Simulation summary

Nb4In2CN in No. 164
functional: r2SCAN meta-GGA
plasma frequency: 4.30 eV
rms Fermi velocity: 4.62 ×10⁵ m/s
resistivity times mean free path: 13.1 ×10⁻¹⁶ Ω m²
lowest plasma frequency: 2.46 eV
highest plasma frequency: 4.97 eV
resistivity times mean free path along best axis: 10.2 ×10⁻¹⁶ Ω m²

VAlGe in No. 43
functional: r2SCAN meta-GGA
plasma frequency: 2.68 eV
rms Fermi velocity: 3.77 ×10⁵ m/s
resistivity times mean free path: 27.5 ×10⁻¹⁶ Ω m²
lowest plasma frequency: 2.42 eV
highest plasma frequency: 3.04 eV
resistivity times mean free path along best axis: 20.2 ×10⁻¹⁶ Ω m²

Na2Mn2VSe6 in C2/m
functional: r2SCAN meta-GGA
plasma frequency: 0.64 eV
rms Fermi velocity: 1.66 ×10⁵ m/s
resistivity times mean free path: 234 ×10⁻¹⁶ Ω m²
lowest plasma frequency: 0.16 eV
highest plasma frequency: 0.87 eV
resistivity times mean free path along best axis: 137 ×10⁻¹⁶ Ω m²

BiPtS in No. 198
functional: r2SCAN meta-GGA
plasma frequency: 2.93 eV
rms Fermi velocity: 3.66 ×10⁵ m/s
resistivity times mean free path: 24.1 ×10⁻¹⁶ Ω m²

Pt4Cu3Ga2 in No. 12
functional: r2SCAN meta-GGA
plasma frequency: 5.83 eV
rms Fermi velocity: 8.61 ×10⁵ m/s
resistivity times mean free path: 12.9 ×10⁻¹⁶ Ω m²
lowest plasma frequency: 4.12 eV
highest plasma frequency: 6.84 eV
resistivity times mean free path along best axis: 9.77 ×10⁻¹⁶ Ω m²

Cu14ZnGa in No. 38
functional: r2SCAN meta-GGA
plasma frequency: 7.32 eV
rms Fermi velocity: 8.95 ×10⁵ m/s
resistivity times mean free path: 8.73 ×10⁻¹⁶ Ω m²
lowest plasma frequency: 7.13 eV
highest plasma frequency: 7.43 eV
resistivity times mean free path along best axis: 8.51 ×10⁻¹⁶ Ω m²

Ni5Al2 in No. 66
functional: r2SCAN meta-GGA
plasma frequency: 2.81 eV
rms Fermi velocity: 2.74 ×10⁵ m/s
resistivity times mean free path: 19.1 ×10⁻¹⁶ Ω m²
lowest plasma frequency: 2.53 eV
highest plasma frequency: 3.18 eV
resistivity times mean free path along best axis: 16.7 ×10⁻¹⁶ Ω m²

Y2ZnAl3 in No. 194
functional: r2SCAN meta-GGA
plasma frequency: 4.02 eV
rms Fermi velocity: 4.26 ×10⁵ m/s
resistivity times mean free path: 14.1 ×10⁻¹⁶ Ω m²
lowest plasma frequency: 3.47 eV
highest plasma frequency: 4.93 eV
resistivity times mean free path along best axis: 9.48 ×10⁻¹⁶ Ω m²

Ba2Pd7ZnP3 in I-4m2
functional: r2SCAN meta-GGA
plasma frequency: 3.43 eV
rms Fermi velocity: 4.33 ×10⁵ m/s
resistivity times mean free path: 19.3 ×10⁻¹⁶ Ω m²
lowest plasma frequency: 1.76 eV
highest plasma frequency: 4.01 eV
resistivity times mean free path along best axis: 14.5 ×10⁻¹⁶ Ω m²

TiFeZn4 in F-43m
functional: r2SCAN meta-GGA
plasma frequency: 3.48 eV
rms Fermi velocity: 4.16 ×10⁵ m/s
resistivity times mean free path: 18.1 ×10⁻¹⁶ Ω m²
spin polarisation of current: 12 %

Rh6SiB3 in No. 11
functional: r2SCAN meta-GGA
plasma frequency: 2.60 eV
rms Fermi velocity: 2.28 ×10⁵ m/s
resistivity times mean free path: 18.5 ×10⁻¹⁶ Ω m²
lowest plasma frequency: 1.95 eV
highest plasma frequency: 3.27 eV
resistivity times mean free path along best axis: 11.8 ×10⁻¹⁶ Ω m²

Sn4SbTe2Se in No. 10
functional: r²SCAN+rVV10
plasma frequency: 4.43 eV
rms Fermi velocity: 7.52 ×10⁵ m/s
resistivity times mean free path: 20.5 ×10⁻¹⁶ Ω m²
lowest plasma frequency: 4.34 eV
highest plasma frequency: 4.50 eV
resistivity times mean free path along best axis: 19.7 ×10⁻¹⁶ Ω m²

Sc3PdSn3 in No. 12
functional: r2SCAN meta-GGA
plasma frequency: 2.43 eV
rms Fermi velocity: 3.32 ×10⁵ m/s
resistivity times mean free path: 29.0 ×10⁻¹⁶ Ω m²
lowest plasma frequency: 2.13 eV
highest plasma frequency: 2.81 eV
resistivity times mean free path along best axis: 22.5 ×10⁻¹⁶ Ω m²

SrZn2Al in No. 63
functional: r2SCAN meta-GGA
plasma frequency: 4.31 eV
rms Fermi velocity: 6.55 ×10⁵ m/s
resistivity times mean free path: 18.5 ×10⁻¹⁶ Ω m²
lowest plasma frequency: 3.62 eV
highest plasma frequency: 4.91 eV
resistivity times mean free path along best axis: 15.3 ×10⁻¹⁶ Ω m²

La2RuAu in No. 38
functional: r2SCAN meta-GGA
plasma frequency: 3.54 eV
rms Fermi velocity: 5.08 ×10⁵ m/s
resistivity times mean free path: 20.6 ×10⁻¹⁶ Ω m²
lowest plasma frequency: 3.49 eV
highest plasma frequency: 3.57 eV
resistivity times mean free path along best axis: 19.4 ×10⁻¹⁶ Ω m²

TaPd in P4/nmm
functional: r2SCAN meta-GGA
plasma frequency: 4.94 eV
rms Fermi velocity: 5.62 ×10⁵ m/s
resistivity times mean free path: 12.1 ×10⁻¹⁶ Ω m²
lowest plasma frequency: 3.73 eV
highest plasma frequency: 5.44 eV
resistivity times mean free path along best axis: 10.0 ×10⁻¹⁶ Ω m²

La3YSn12 in No. 123
functional: r2SCAN meta-GGA
plasma frequency: 6.42 eV
rms Fermi velocity: 8.50 ×10⁵ m/s
resistivity times mean free path: 11.2 ×10⁻¹⁶ Ω m²

SrZn2AlSn in No. 107
functional: r2SCAN meta-GGA
plasma frequency: 4.57 eV
rms Fermi velocity: 8.73 ×10⁵ m/s
resistivity times mean free path: 21.7 ×10⁻¹⁶ Ω m²
lowest plasma frequency: 3.41 eV
highest plasma frequency: 5.05 eV
resistivity times mean free path along best axis: 18.6 ×10⁻¹⁶ Ω m²

Sc2Ni3Pt3 in No. 47
functional: r2SCAN meta-GGA
plasma frequency: 3.48 eV
rms Fermi velocity: 3.50 ×10⁵ m/s
resistivity times mean free path: 17.6 ×10⁻¹⁶ Ω m²
lowest plasma frequency: 2.91 eV
highest plasma frequency: 3.80 eV
resistivity times mean free path along best axis: 15.5 ×10⁻¹⁶ Ω m²

Sc3Rh4In in No. 166
functional: r2SCAN meta-GGA
plasma frequency: 2.18 eV
rms Fermi velocity: 3.94 ×10⁵ m/s
resistivity times mean free path: 43.9 ×10⁻¹⁶ Ω m²
lowest plasma frequency: 2.14 eV
highest plasma frequency: 2.26 eV
resistivity times mean free path along best axis: 42.3 ×10⁻¹⁶ Ω m²

BaSr3Zn in No. 221
functional: r2SCAN meta-GGA
plasma frequency: 1.98 eV
rms Fermi velocity: 3.91 ×10⁵ m/s
resistivity times mean free path: 52.5 ×10⁻¹⁶ Ω m²
spin polarisation of current: 96 %

Sc2Ru3Si in No. 194
functional: r2SCAN meta-GGA
plasma frequency: 3.09 eV
rms Fermi velocity: 2.99 ×10⁵ m/s
resistivity times mean free path: 16.6 ×10⁻¹⁶ Ω m²
lowest plasma frequency: 3.08 eV
highest plasma frequency: 3.12 eV
resistivity times mean free path along best axis: 15.9 ×10⁻¹⁶ Ω m²

TiFeAs in No. 129
functional: r2SCAN meta-GGA
plasma frequency: 1.32 eV
rms Fermi velocity: 2.07 ×10⁵ m/s
resistivity times mean free path: 62.3 ×10⁻¹⁶ Ω m²
lowest plasma frequency: 1.01 eV
highest plasma frequency: 1.45 eV
resistivity times mean free path along best axis: 54.4 ×10⁻¹⁶ Ω m²

Zr6CoBi2 in No. 189
functional: r2SCAN meta-GGA
plasma frequency: 3.09 eV
rms Fermi velocity: 3.55 ×10⁵ m/s
resistivity times mean free path: 18.4 ×10⁻¹⁶ Ω m²
lowest plasma frequency: 1.75 eV
highest plasma frequency: 4.75 eV
resistivity times mean free path along best axis: 7.91 ×10⁻¹⁶ Ω m²